DFT results

TASK run on Ba₅In (space group P4/mmm), (100) plane strained biaxially by +2.4% finished: density of states N(E) averaged over approximately E_F ± 0.2 eV = 1.120 states/eV per atom